Calculated properties

Formula, Symmetry, Method, Formation energy [eV/atom]
Fe8Be8AlSi7, I4mm, r²SCAN, -0.2